{"compound": "orthorhombic HfPdSi", "space_group": "Pnma, orthorhombic", "system": "after r2SCAN structural relaxation, unit cell with b < a < c", "method": "r2SCAN+SOC + Boltzmann transport with a constant relaxation time", "remark": "the same calculation in r2SCAN missed its lab check on Hall coefficients for a constant mean free path; its Fermi surface is small, so slight doping could change this greatly; the mean Hall coefficient's sign depends on the scattering that is assumed", "ordinary RH (B ∥ a, B → 0, 295 K) [×10⁻¹⁰ m³/C]": -126, "ordinary RH at 295 K (H ∥ b, low-field limit, negative if electron-like) [×10⁻¹⁰ m³/C]": 91.8, "low-field ordinary Hall coefficient RH at 295 K for B ∥ c [×10⁻¹⁰ m³/C]": 3.90, "directional mean of the ordinary Hall coefficient for ωcτ ≪ 1 at 295 K (RH < 0 for electrons) [×10⁻¹⁰ m³/C]": -10.2}
{"compound": "CaAuAl", "space_group": "Pnma", "system": "r2SCAN structure, axes b < a < c", "method": "PBEsol + Boltzmann transport with a constant mean free path", "remark": "the same calculation in r2SCAN missed its lab check", "ordinary RH (B ∥ a, B → 0, 295 K) [×10⁻¹⁰ m³/C]": 0.075, "ordinary RH at 295 K (H ∥ b, low-field limit, negative if electron-like) [×10⁻¹⁰ m³/C]": -2.33, "low-field ordinary Hall coefficient RH at 295 K for B ∥ c [×10⁻¹⁰ m³/C]": 0.664, "directional mean of the ordinary Hall coefficient for ωcτ ≪ 1 at 295 K (RH < 0 for electrons) [×10⁻¹⁰ m³/C]": -0.529}
{"compound": "LaRuGe3", "space_group": "I4mm", "system": "r2SCAN structure", "method": "HSE06 + Boltzmann transport with a constant mean free path", "remark": "the same calculation in r2SCAN missed its lab check", "ordinary RH (B ∥ a, B → 0, 295 K) [×10⁻¹⁰ m³/C]": 0.223, "low-field ordinary Hall coefficient RH at 295 K for B ∥ c [×10⁻¹⁰ m³/C]": 2.00, "directional mean of the ordinary Hall coefficient for ωcτ ≪ 1 at 295 K (RH < 0 for electrons) [×10⁻¹⁰ m³/C]": 0.817}
{"compound": "tetragonal KNb₄O₆", "space_group": "P4/mmm, tetragonal", "system": "r²SCAN geometry", "method": "PBEsol + Boltzmann transport with a constant mean free path", "remark": "the same calculation in r2SCAN missed its lab check", "ordinary RH (B ∥ a, B → 0, 295 K) [×10⁻¹⁰ m³/C]": 1.53, "low-field ordinary Hall coefficient RH at 295 K for B ∥ c [×10⁻¹⁰ m³/C]": 2.05, "directional mean of the ordinary Hall coefficient for ωcτ ≪ 1 at 295 K (RH < 0 for electrons) [×10⁻¹⁰ m³/C]": 1.70}
{"compound": "tetragonal LaRhGe₃", "space_group": "I4mm, tetragonal", "system": "r²SCAN geometry", "method": "HSE06 + Boltzmann transport with a constant relaxation time", "remark": "the same calculation in r2SCAN missed its lab check on Hall coefficients for a constant mean free path", "ordinary RH (B ∥ a, B → 0, 295 K) [×10⁻¹⁰ m³/C]": 1.82, "low-field ordinary Hall coefficient RH at 295 K for B ∥ c [×10⁻¹⁰ m³/C]": 5.02, "directional mean of the ordinary Hall coefficient for ωcτ ≪ 1 at 295 K (RH < 0 for electrons) [×10⁻¹⁰ m³/C]": 2.89}
{"compound": "α′-Ag₃In", "space_group": "Pm3̄m, cubic", "system": "r²SCAN geometry", "method": "HSE06 + Boltzmann transport with a constant mean free path", "remark": "the same calculation in r2SCAN missed its lab check", "ordinary RH (295 K, B → 0) [×10⁻¹⁰ m³/C]": -0.027}
{"compound": "hexagonal BaPdAs", "space_group": "P6̄m2, hexagonal", "system": "r²SCAN geometry", "method": "PBEsol + Boltzmann transport with a constant relaxation time", "remark": "the same calculation in r2SCAN missed its lab check on Hall coefficients for a constant mean free path; without dispersion, so weakly bound layers or chains may lie too far apart; so anisotropic that a polycrystal's value can lie far from the mean", "ordinary RH (B ∥ a, B → 0, 295 K) [×10⁻¹⁰ m³/C]": 3.14, "low-field ordinary Hall coefficient RH at 295 K for B ∥ c [×10⁻¹⁰ m³/C]": 5.28, "directional mean of the ordinary Hall coefficient for ωcτ ≪ 1 at 295 K (RH < 0 for electrons) [×10⁻¹⁰ m³/C]": 3.85}
{"compound": "ZrCuSiP", "space_group": "P4/nmm", "system": "r2SCAN structure", "method": "HSE06 + Boltzmann transport with a constant relaxation time", "remark": "the same calculation in r2SCAN missed its lab check on Hall coefficients for a constant mean free path; a component's sign depends on the scattering that is assumed; so anisotropic that a polycrystal's value can lie far from the mean", "ordinary RH (B ∥ a, B → 0, 295 K) [×10⁻¹⁰ m³/C]": -8.67, "low-field ordinary Hall coefficient RH at 295 K for B ∥ c [×10⁻¹⁰ m³/C]": 3.79, "directional mean of the ordinary Hall coefficient for ωcτ ≪ 1 at 295 K (RH < 0 for electrons) [×10⁻¹⁰ m³/C]": -4.51}
{"compound": "orthorhombic La₂Zn₃Ge₆", "space_group": "Cmcm, orthorhombic", "system": "r2SCAN-relaxed structure, c < a < b", "method": "r2SCAN + Boltzmann transport with a constant mean free path", "remark": "this method missed its lab check; the bands' parts of the mean Hall coefficient nearly cancel, so unequal scattering could change even its sign; so anisotropic that a polycrystal's value can lie far from the mean", "ordinary RH (B ∥ a, B → 0, 295 K) [×10⁻¹⁰ m³/C]": -15.9, "ordinary RH at 295 K (H ∥ b, low-field limit, negative if electron-like) [×10⁻¹⁰ m³/C]": 12.2, "low-field ordinary Hall coefficient RH at 295 K for B ∥ c [×10⁻¹⁰ m³/C]": -24.1, "directional mean of the ordinary Hall coefficient for ωcτ ≪ 1 at 295 K (RH < 0 for electrons) [×10⁻¹⁰ m³/C]": -9.27}
{"compound": "tetragonal LaRh₂B₂C", "space_group": "I4/mmm, tetragonal", "system": "r²SCAN geometry", "method": "r2SCAN + Boltzmann transport with a constant mean free path", "remark": "this method missed its lab check", "ordinary RH (B ∥ a, B → 0, 295 K) [×10⁻¹⁰ m³/C]": 1.71, "low-field ordinary Hall coefficient RH at 295 K for B ∥ c [×10⁻¹⁰ m³/C]": 2.39, "directional mean of the ordinary Hall coefficient for ωcτ ≪ 1 at 295 K (RH < 0 for electrons) [×10⁻¹⁰ m³/C]": 1.93}
{"compound": "Heusler Ni₂NbSn", "system": "r²SCAN geometry", "method": "r2SCAN+SOC + Boltzmann transport with a constant mean free path", "remark": "the same calculation in r2SCAN missed its lab check; the lattice has imaginary phonons at 295 K in one or more functionals", "ordinary RH (295 K, B → 0) [×10⁻¹⁰ m³/C]": -3.18}
{"compound": "LuCd2", "space_group": "P6/mmm", "system": "r2SCAN structure", "method": "LAK + Boltzmann transport with a constant relaxation time", "remark": "the same calculation in r2SCAN missed its lab check on Hall coefficients for a constant mean free path; the lattice has imaginary phonons at 295 K in one or more functionals; the mean Hall coefficient's sign depends on the scattering that is assumed", "ordinary RH (B ∥ a, B → 0, 295 K) [×10⁻¹⁰ m³/C]": -0.958, "low-field ordinary Hall coefficient RH at 295 K for B ∥ c [×10⁻¹⁰ m³/C]": 2.42, "directional mean of the ordinary Hall coefficient for ωcτ ≪ 1 at 295 K (RH < 0 for electrons) [×10⁻¹⁰ m³/C]": 0.168}
{"compound": "tetragonal Pd₅CdAs", "space_group": "P4/mmm, tetragonal", "system": "r²SCAN geometry", "method": "HSE06 + Boltzmann transport with a constant relaxation time", "remark": "the same calculation in r2SCAN missed its lab check on Hall coefficients for a constant mean free path; a component's sign depends on the scattering that is assumed", "ordinary RH (B ∥ a, B → 0, 295 K) [×10⁻¹⁰ m³/C]": 1.58, "low-field ordinary Hall coefficient RH at 295 K for B ∥ c [×10⁻¹⁰ m³/C]": -1.17, "directional mean of the ordinary Hall coefficient for ωcτ ≪ 1 at 295 K (RH < 0 for electrons) [×10⁻¹⁰ m³/C]": 0.662}
{"compound": "tetragonal Pt₂CuIn", "space_group": "P4/mmm, tetragonal", "system": "r²SCAN geometry", "method": "r2SCAN+SOC + Boltzmann transport with a constant mean free path", "remark": "the same calculation in r2SCAN missed its lab check", "ordinary RH (B ∥ a, B → 0, 295 K) [×10⁻¹⁰ m³/C]": 1.38, "low-field ordinary Hall coefficient RH at 295 K for B ∥ c [×10⁻¹⁰ m³/C]": 7.91, "directional mean of the ordinary Hall coefficient for ωcτ ≪ 1 at 295 K (RH < 0 for electrons) [×10⁻¹⁰ m³/C]": 3.56}
{"compound": "tetragonal CaIr₂Ge₂", "space_group": "I4/mmm, tetragonal", "system": "r²SCAN geometry", "method": "HSE06 + Boltzmann transport with a constant mean free path", "remark": "the same calculation in r2SCAN missed its lab check", "ordinary RH (B ∥ a, B → 0, 295 K) [×10⁻¹⁰ m³/C]": 2.34, "low-field ordinary Hall coefficient RH at 295 K for B ∥ c [×10⁻¹⁰ m³/C]": -3.27, "directional mean of the ordinary Hall coefficient for ωcτ ≪ 1 at 295 K (RH < 0 for electrons) [×10⁻¹⁰ m³/C]": 0.470}
{"compound": "tetragonal Hf₂Al", "space_group": "I4/mcm, tetragonal", "system": "r²SCAN geometry", "method": "r2SCAN + Boltzmann transport with a constant mean free path", "remark": "this method missed its lab check; so anisotropic that a polycrystal's value can lie far from the mean", "ordinary RH (B ∥ a, B → 0, 295 K) [×10⁻¹⁰ m³/C]": 0.251, "low-field ordinary Hall coefficient RH at 295 K for B ∥ c [×10⁻¹⁰ m³/C]": 5.44, "directional mean of the ordinary Hall coefficient for ωcτ ≪ 1 at 295 K (RH < 0 for electrons) [×10⁻¹⁰ m³/C]": 1.98}
{"compound": "orthorhombic ZrRhGe", "space_group": "Pnma, orthorhombic", "system": "after r2SCAN structural relaxation, unit cell with b < a < c", "method": "PBEsol + Boltzmann transport with a constant mean free path", "remark": "the same calculation in r2SCAN missed its lab check", "ordinary RH (B ∥ a, B → 0, 295 K) [×10⁻¹⁰ m³/C]": -0.902, "ordinary RH at 295 K (H ∥ b, low-field limit, negative if electron-like) [×10⁻¹⁰ m³/C]": 1.86, "low-field ordinary Hall coefficient RH at 295 K for B ∥ c [×10⁻¹⁰ m³/C]": 1.80, "directional mean of the ordinary Hall coefficient for ωcτ ≪ 1 at 295 K (RH < 0 for electrons) [×10⁻¹⁰ m³/C]": 0.920}
{"compound": "MgCu2-type SrAl2", "space_group": "Fd-3m", "system": "r2SCAN structure", "method": "r2SCAN + Boltzmann transport with a constant relaxation time", "remark": "this method missed its lab check on Hall coefficients for a constant mean free path", "ordinary RH (295 K, B → 0) [×10⁻¹⁰ m³/C]": 2.39}
{"compound": "Li3Pb", "space_group": "Fm-3m", "system": "r2SCAN structure", "method": "HSE06 + Boltzmann transport with a constant mean free path", "remark": "the same calculation in r2SCAN missed its lab check", "ordinary RH (295 K, B → 0) [×10⁻¹⁰ m³/C]": 2.46}
{"compound": "SrBi3", "space_group": "Pm-3m", "system": "r2SCAN structure", "method": "PBEsol + Boltzmann transport with a constant relaxation time", "remark": "the same calculation in r2SCAN missed its lab check on Hall coefficients for a constant mean free path; without dispersion, so weakly bound layers or chains may lie too far apart", "ordinary RH (295 K, B → 0) [×10⁻¹⁰ m³/C]": 1.22}
{"compound": "VRh3", "space_group": "Pm-3m", "method": "r2SCAN + Boltzmann transport with electron-phonon scattering", "remark": "this method missed its lab check on Hall coefficients for a constant mean free path", "ordinary RH (295 K, B → 0) [×10⁻¹⁰ m³/C]": 3.58, "295 K carrier Hall mobility (phonon scattering only) [cm2/V·s]": 35}
{"compound": "hexagonal La₃HfSb₅", "space_group": "P6₃/mcm, hexagonal", "system": "r²SCAN geometry", "method": "PBEsol + Boltzmann transport with a constant mean free path", "remark": "the same calculation in r2SCAN missed its lab check; without dispersion, so weakly bound layers or chains may lie too far apart; may not be converged; so anisotropic that a polycrystal's value can lie far from the mean", "ordinary RH (B ∥ a, B → 0, 295 K) [×10⁻¹⁰ m³/C]": 13.9, "low-field ordinary Hall coefficient RH at 295 K for B ∥ c [×10⁻¹⁰ m³/C]": -21.5, "directional mean of the ordinary Hall coefficient for ωcτ ≪ 1 at 295 K (RH < 0 for electrons) [×10⁻¹⁰ m³/C]": 2.12}
{"compound": "hexagonal La₃TiSb₅", "space_group": "P6₃/mcm, hexagonal", "system": "r²SCAN geometry", "method": "HSE06 + Boltzmann transport with a constant mean free path", "remark": "the same calculation in r2SCAN missed its lab check; without dispersion, so weakly bound layers or chains may lie too far apart; the mean Hall coefficient's sign depends on the scattering that is assumed; so anisotropic that a polycrystal's value can lie far from the mean", "ordinary RH (B ∥ a, B → 0, 295 K) [×10⁻¹⁰ m³/C]": 6.51, "low-field ordinary Hall coefficient RH at 295 K for B ∥ c [×10⁻¹⁰ m³/C]": -13.9, "directional mean of the ordinary Hall coefficient for ωcτ ≪ 1 at 295 K (RH < 0 for electrons) [×10⁻¹⁰ m³/C]": -0.288}
{"compound": "hexagonal Sc₅Pt₉Si₇", "space_group": "P6̄, hexagonal", "system": "r²SCAN geometry", "method": "PBEsol + Boltzmann transport with a constant mean free path", "remark": "the same calculation in r2SCAN missed its lab check; so anisotropic that a polycrystal's value can lie far from the mean", "ordinary RH (B ∥ a, B → 0, 295 K) [×10⁻¹⁰ m³/C]": 32.6, "low-field ordinary Hall coefficient RH at 295 K for B ∥ c [×10⁻¹⁰ m³/C]": -20.8, "directional mean of the ordinary Hall coefficient for ωcτ ≪ 1 at 295 K (RH < 0 for electrons) [×10⁻¹⁰ m³/C]": 14.8}
{"compound": "hexagonal Cu₃Sn", "space_group": "P6₃/mmc, hexagonal", "system": "r²SCAN geometry", "method": "PBEsol + Boltzmann transport with a constant mean free path", "remark": "the same calculation in r2SCAN missed its lab check", "ordinary RH (B ∥ a, B → 0, 295 K) [×10⁻¹⁰ m³/C]": 1.42, "low-field ordinary Hall coefficient RH at 295 K for B ∥ c [×10⁻¹⁰ m³/C]": 1.87, "directional mean of the ordinary Hall coefficient for ωcτ ≪ 1 at 295 K (RH < 0 for electrons) [×10⁻¹⁰ m³/C]": 1.57}
{"compound": "tetragonal HfV₂H₄", "space_group": "I4₁/a, tetragonal", "system": "r²SCAN geometry", "method": "LAK + Boltzmann transport with a constant mean free path", "remark": "the same calculation in r2SCAN missed its lab check", "ordinary RH (B ∥ a, B → 0, 295 K) [×10⁻¹⁰ m³/C]": 0.752, "low-field ordinary Hall coefficient RH at 295 K for B ∥ c [×10⁻¹⁰ m³/C]": -3.68, "directional mean of the ordinary Hall coefficient for ωcτ ≪ 1 at 295 K (RH < 0 for electrons) [×10⁻¹⁰ m³/C]": -0.725}
{"compound": "B2 TiRu", "space_group": "Pm3̄m, cubic", "system": "r²SCAN geometry", "method": "r2SCAN + Boltzmann transport with a constant relaxation time", "remark": "this method missed its lab check on Hall coefficients for a constant mean free path", "ordinary RH (295 K, B → 0) [×10⁻¹⁰ m³/C]": 4.76}
{"compound": "MgZn2-type Cu₂Cd", "system": "r²SCAN geometry", "method": "LAK + Boltzmann transport with a constant relaxation time", "remark": "the same calculation in r2SCAN missed its lab check on Hall coefficients for a constant mean free path", "ordinary RH (B ∥ a, B → 0, 295 K) [×10⁻¹⁰ m³/C]": -2.18, "low-field ordinary Hall coefficient RH at 295 K for B ∥ c [×10⁻¹⁰ m³/C]": -1.57, "directional mean of the ordinary Hall coefficient for ωcτ ≪ 1 at 295 K (RH < 0 for electrons) [×10⁻¹⁰ m³/C]": -1.98}
{"compound": "PdBi2", "space_group": "I4/mmm", "system": "r2SCAN structure", "method": "r2SCAN+SOC + Boltzmann transport with a constant relaxation time", "remark": "the same calculation in r2SCAN missed its lab check on Hall coefficients for a constant mean free path; without dispersion, so weakly bound layers or chains may lie too far apart; the lattice has imaginary phonons at 295 K in one or more functionals", "ordinary RH (B ∥ a, B → 0, 295 K) [×10⁻¹⁰ m³/C]": -5.00, "low-field ordinary Hall coefficient RH at 295 K for B ∥ c [×10⁻¹⁰ m³/C]": -2.02, "directional mean of the ordinary Hall coefficient for ωcτ ≪ 1 at 295 K (RH < 0 for electrons) [×10⁻¹⁰ m³/C]": -4.01}
{"compound": "B2 ScIr", "system": "r²SCAN geometry", "method": "LAK + Boltzmann transport with a constant relaxation time", "remark": "the same calculation in r2SCAN missed its lab check on Hall coefficients for a constant mean free path", "ordinary RH (295 K, B → 0) [×10⁻¹⁰ m³/C]": 5.94}
{"compound": "cubic ZrCu₂Zn", "space_group": "Fm3̄m, cubic", "system": "r²SCAN geometry", "method": "r2SCAN + Boltzmann transport with a constant relaxation time", "remark": "this method missed its lab check on Hall coefficients for a constant mean free path", "ordinary RH (295 K, B → 0) [×10⁻¹⁰ m³/C]": 1.05}
{"compound": "hexagonal YPdPb", "space_group": "P6̄2m, hexagonal", "system": "r²SCAN geometry", "method": "PBEsol + Boltzmann transport with a constant relaxation time", "remark": "the same calculation in r2SCAN missed its lab check on Hall coefficients for a constant mean free path; so anisotropic that a polycrystal's value can lie far from the mean", "ordinary RH (B ∥ a, B → 0, 295 K) [×10⁻¹⁰ m³/C]": -0.432, "low-field ordinary Hall coefficient RH at 295 K for B ∥ c [×10⁻¹⁰ m³/C]": 25.1, "directional mean of the ordinary Hall coefficient for ωcτ ≪ 1 at 295 K (RH < 0 for electrons) [×10⁻¹⁰ m³/C]": 8.08}